First-principles data

compound, space group, case, method, remark, result
the reaction Al(CH2CHCH2)I* → AlI* + CH2CHCH2* on Al/Rh-terminated RhAl(110), -, -, rev-vdW-DF2, this method puts whole depositions too far uphill, "surface reaction energy ΔE, each adsorbate in its own cell -0.27 eV"
gas-phase dissociative ionization e⁻ + HfCl3(OMe) → HfCl2(OMe) + Cl⁺ + 2 e⁻, -, -, CCSD(T)//ωB97X-D3(BJ), not checked against measurements, thermodynamic energy threshold E_thr at 0 K 18.17 eV
alpha-Al2O3, R-3c, "interstitial H next to interstitial O, charge -1, atom: O with 1 H at 0.99 Å, 3 Al at 1.88 to 1.92 Å and 3 O at 2.08 to 2.32 Å, 1.0 Å from the defect", PBEsol ΔSCF on r2SCAN geometries, such values missed their lab check, O 1s core-level shift relative to the perfect crystal -0.15 eV
pyridine adsorbed on amorphous InGaZnO4 with 6.9 OH per nm², -, "undissociated, 0.86 molecules/nm²", HSE06-D3//r2SCAN+rVV10, "not checked against measurements; one small patch, and a learned potential made the glass; the surface is metastable, as it has a lower form; a bond of the surface opens", ΔE_ads (negative means binding) -1.16 eV
alpha-Si3N4, P31c, "Re on Si's site, on the 6c site with 4 N neighbours at a mean 1.74 Å", DD-RSH-CAM, "spin-orbit coupling matters here, and is left out; less sure for a partly filled d or f shell", (-3/-1) charge transition level above the VBM 6.07 eV; (-3/-1) charge transition level below the CBM 1.18 eV
Si(001)-2×1 with all other surface sites capped by H, -, "band of the symmetric stretch of H bonded to B and Si (mixed with the antisymmetric stretch of H bonded to B and Si; one mode per cell) at the reacting site after the step B2H6(g) → BH3* + BH3(g) (at the two atoms of one dimer (bare Si and bare Si)), simulation cell of 2.4 nm²", r2SCAN+rVV10, the product may have lower forms, share of the assigned vibration in the band 64 %
regular-density glassy SiO2 (structure created by bond switching), -, "one triplet O2 molecule, lowest-energy site in one cell, centered 2.81 Å from the nearest atom of the pristine glass, shortest O–O contact 2.87 Å", rev-vdW-DF2 on r2SCAN+rVV10 geometries, not checked against measurements; the glass is a bond-switching model; the search can miss sites where the gas takes an electron or reacts; a structure isn't fully relaxed, "solution energy (relative to the free gas, negative if bound) -0.21 eV"
polar orthorhombic Hf0.5Zr0.5O2 (space group 29) with cation-site Sc at 6.25% and compensating O vacancies on 1.56% of the O sublattice, -, "coherently strained (001) film, -3% biaxial, disorder represented by one Hf15Zr15Sc2O63 quasirandom cell, single ferroelectric domain, 1-axis long, 3-axis parallel to the fluorite-referenced polarization", r²SCAN, not checked against measurements, piezoelectric coefficient e31 -0.41 C/m2; piezoelectric coefficient e32 -1.69 C/m2; piezoelectric coefficient e15 0.05 C/m2; piezoelectric coefficient e24 0.88 C/m2
polar orthorhombic ZrO2 with both Ge substitution (6.25% of cation sites) and uncompensated O-site vacancies (3.12% of O sites), -, "zero stress, single Zr30Ge2O62 SQS, single domain, axis 1 ∥ long axis, axis 3 ∥ P (fluorite reference)", r²SCAN, not checked against measurements, piezoelectric tensor component d31 -4.6 pm/V; piezoelectric tensor component d32 -3.5 pm/V; piezoelectric tensor component d15 -5.5 pm/V; piezoelectric tensor component d24 8.2 pm/V
hydroxylated m-HfO2(-111) with terminal and bridging OH coverages of 2.3 and 2.3 nm⁻², -, "C atom (bonded to O and 2 C) of intact adsorbed acetylacetone (enol), θ = 0.76 nm⁻²", r2SCAN on r2SCAN+rVV10 geometries, "at best metastable, as a reacted form is lower; a bond of the surface opens", "ground-state q_Bader(C) 0.49 e; final-state partial charge on C from Bader analysis, including the charge of the core hole -0.56 e; adsorbate Bader electron gain in the core-hole state (overstates charge transfer) 0.23"
TiO2 in the rutile structure with Al on 2 of the Ti sites and 1 O site left vacant in 16 formula units, -, "lowest arrangement found, (101) film strained 50% of the way to the lattice of RuO2, space group P1, the ideal rutile cell's axes, single domain at 0 K and fixed strain", r2SCAN+rVV10 with PBEsol's Born charges and ε∞, "this method missed its lab check; the rutile cell can't hold a distortion that may lower it; for one orientation of the dopants; the cell is polar, so this may be a frozen ferroelectric's response; r2SCAN+rVV10 missed a lab check of how strain shifts anatase's soft mode; undoped rutile TiO2 comes out much too soft", "P_ind normal to the film (E = 1 MV/cm, softer sense) 16.71 μC/cm²; capacitive energy density at 1 MV/cm (E ⊥ film plane, softer bias direction) 6.34 J/cm³"
GaN, -, "Ga-site Pb, net spin moment: 0 μB for charge +1, 1 μB for charge 0", HSE06, "from an extrapolated curve; such barriers missed their lab check, and real ones can be far lower", "classical barrier for electron capture at charge state +1 (configuration-coordinate diagram) 0.01 eV; activation barrier for capture of an electron at charge +1, Marcus model 0.01 eV; non-radiative hole-capture barrier by Marcus theory, starting from charge state 0 1.59 eV"
amorphous TiO2 with 4.1 OH per nm², -, "reaction O-H* + MoCl5 → O-MoCl4* + HCl at a full inhibitor layer of trimethoxy(propyl)silane (bound by Si(nPr)(OMe)3 + H* → SiC5H13O2* + CH4O; 2.0 per nm²), less one molecule per cell,, 1.46 nm² cell, gas at 10 Pa", transition-state theory on HSE06-D3(BJ)//r2SCAN+rVV10, not checked against measurements; one patch of a glass that a learned potential made; with estimated vibrations, "Arrhenius activation energy referenced to the adsorbed state at 400 °C 1.09 eV; log10 k_fwd (k_fwd in s⁻¹, adsorbed reactant) at 400 °C 5.1; log kb (base 10, backward reaction, s⁻¹) at 400 °C 6.9; log10 of the reaction probability at 400 °C -0.9"
Ni2VAl, Fm-3m, -, RPBE, not checked against measurements; the lattice has imaginary phonons at 295 K in one or more functionals, "specific Sharvin conductance, (001) plane 0.655 ×10¹⁵ S/m²; specific Sharvin conductance, (110) plane 0.682 ×10¹⁵ S/m²; specific Sharvin conductance, (111) plane 0.704 ×10¹⁵ S/m²; ⟨G/A⟩ in the ballistic limit, averaged over all plane normals 0.683 ×10¹⁵ S/m²"
the gas-phase reaction Ge2H6 + HF → GeH2(GeH3)F + H2, -, -, transition-state theory on PBE0-D3(BJ), not checked against measurements; the barrier from the reactants' complex may be much higher, "log10(k_obs/s⁻¹) under pseudo-first-order conditions, 100 Pa co-reactant, 200 °C -12.7; log10(k_obs/s⁻¹) under pseudo-first-order conditions, 100 Pa co-reactant, 300 °C -9.7; log10(k_obs/s⁻¹) under pseudo-first-order conditions, 100 Pa co-reactant, 400 °C -7.7"
4H-SiC, P63mc, "interstitial Rh, net spin 0 μB at charge +3 and 1 μB at charge +2", r²SCAN, this method missed its lab check, (+2/+3) charge transition level above the VBM 0.32 eV; (+2/+3) charge transition level below the CBM 2.29 eV
reaction chain-C6* → CCCC* + C2* on Al-terminated γ-TiAl(110), -, chain-C6: a chain of bare carbon atoms, rev-vdW-DF2, not checked against measurements, "surface reaction energy ΔE, each adsorbate in its own cell 0.57 eV"
initially unpassivated molybdenum (110) surface with hydrogen adsorbed to an areal density of 21.5 atoms/nm², -, cell area 0.84 nm², r2SCAN+rVV10, -, back-bond scission count per cell 0.0
the reaction Ta((CH3)3CN)(N(CH3)2)2(NH2)* → Ta((CH3)3CN)(N(CH3)2)2(NH)* + H* on N-terminated ε-TaN(10-11), -, -, harmonic transition-state theory on rev-vdW-DF2, this method missed its lab check on barriers, lg(k_fwd/s⁻¹) at 200 °C 8.1; lg(k_fwd/s⁻¹) at 300 °C 9.4; lg(k_fwd/s⁻¹) at 400 °C 10.2; log10 of the reverse reaction rate per site in s⁻¹ at unit coverages and 300 °C -3.2
Si0.5Ge0.5(100)-(2×1) with the dangling bond of every dimer atom saturated by one H, -, "C atom (in C5H3F6O2; bonded to H and 2 C) of reacted hexafluoroacetylacetone (enol) (turned into C5H3F6O2 (with H from the slab, on Si)), θ = 0.82 nm⁻²", HSE06 ΔSCF on r2SCAN+rVV10 geometries, "its lab check passed, but had no case like this; one random arrangement of the alloy; other products may be lower", BE(C 1s) relative to E_vac of the surface prior to adsorption (single-line experimental calibration) 289.54 eV
the gas-phase dissociative electron attachment e⁻ + BCl3(PMe3) → BCl3⁻ + PMe3, -, -, r2SCAN-D4//ωB97X-D3(BJ), not checked against measurements, thermodynamic energy threshold E_thr at 0 K 0.65 eV
cubic BAs, F-43m, As-site F, r2SCAN with HSE06 band edges, -, most positive stable charge 1 e; lowest stable charge state q -1 e
α-AlF3 (11-20) surface, -, "reaction Al* + 3 F* + H(Me2amd)(g) → Al vacancy + AlF2(Me2amd)(g) + HF(g) (Me2amd = N,N'-dimethylacetamidinate) at a top Al atom (originally bonded to 5 F), cell area 1.39 nm²", RPBE//r2SCAN+rVV10, r2SCAN+rVV10 missed its lab check on which materials etch, overall ΔE per removed atom 1.98 eV
ferroelectric LiNbO3, R3c, Nb-site Ge, r²SCAN, this charge state isn't settled, "Q_Bader(Ge), q = -3 1.77 e"
bixbyite In2O3, -, "N-vacancy pair (N_O–V_In), charge +4, C1 symmetry, local vibrational mode: the 5th highest of 6 found about its light atoms, mostly of atoms other than the defect's N", r²SCAN, "its lab check passed, but had no case like this; further local modes may be missing", harmonic frequency 737 cm^-1; harmonic vibrational frequency with the defect's ¹⁴N replaced by ¹⁵N 735 cm^-1; harmonic vibrational frequency with ¹⁸O substituted for ¹⁶O at an O site 1.30 Å from the defect N atom 717 cm^-1
free pair of neutral palladium and lead atoms, -, "zero of energy at infinitely separated atoms, lowest electronic state obtained", scalar-relativistic ωB97M-V, "not checked against measurements; lacks spin-orbit coupling, which matters here", interaction energy at a separation of 2 Å 1.482 eV; interaction energy at a separation of 2.2 Å -0.910 eV; interaction energy at a separation of 2.4 Å -1.581 eV
Si_Al at the 180° (10-10) domain wall in wurtzite AlN, -, "IDB* boundary (zigzag), defect carrying charge +1, sheet density of one defect per 185 Å², wall translated with a flat profile", HSE06 on r2SCAN+rVV10 geometries, not checked against measurements, "domain-wall motion barrier without the defect, for the same wall area 5.947 eV"
polar orthorhombic (Pca21) HfO2 with Mg on 3.12% of the cation sites and compensating vacancies on 1.56% of the O sites, -, "(001) film at -2% biaxial strain, one quasi-random Hf31MgO63 cell, lowest unconstrained path found for polarization reversal in 32 formula units", PBEsol, not checked against measurements; the path passes a structure below both polar states, "energy barrier to polarisation reversal, ΔEb 28.3 meV per formula unit"
gaseous InMe3, -, name: trimethylindium (TMIn), PBE0-D3(BJ)//ωB97X-D3(BJ), not checked against measurements, vertical ionization energy 8.84 eV; adiabatic IP 7.90 eV; electron affinity (adiabatic) 0.24 eV; first VDE of the corresponding monoanion 0.96 eV
atomic Mo adsorbed on Si-terminated hexagonal MoSi2(10-11), -, -, RPBE//rev-vdW-DF2, the same calculation in rev-vdW-DF2 missed its lab check, E_f vs. bulk Mo 0.94 eV
surface step COH* ⟶ OH* + C* on the silicon-terminated (112) facet of tetragonal WSi2, -, -, harmonic transition-state theory on r2SCAN+rVV10//rev-vdW-DF2, the same calculation in rev-vdW-DF2 missed its lab check on barriers; the surface itself rearranges, lg(k_fwd/s⁻¹) at 200 °C 1.5; lg(k_fwd/s⁻¹) at 300 °C 3.5; lg(k_fwd/s⁻¹) at 400 °C 4.8; log10 of the reverse reaction rate per site in s⁻¹ at unit coverages and 300 °C -7.6
first-order saddle point on the gas-phase potential energy surface for WF6 + SiH(NH2)3 → WHF5 + SiF(NH2)3, -, singlet path; second reactant: a molecular model of a hydride on nitride; surface modeled: silicon nitride, ωB97X-D3(BJ), -, distance between the W and F atoms of the bond being broken 2.01 angstrom; Mayer bond order of the scissile tungsten–fluorine bond 0.64; distance between the Si and H atoms of the bond being broken 1.63 angstrom; Mayer bond order of the scissile silicon–hydrogen bond 0.44; bond-forming W···H distance 1.82 angstrom; Mayer bond index for the forming W-H bond 0.49